formula	symmetry	case	method	result
Mo1 O6 Ti1 V1	P4_2nm	(100) slab, 7.0 Å film	HISS	largest atomic spin magnetic moment 1.638 μB
Au1 C2 Nb4 Si1	P-6m2	neutral Si antisite on the C site (Si(C)), 32-atom cell	hybrid DFT (HSE06)	density of states N(E) averaged over approximately EF ± 0.4 eV 0.398 states/eV per atom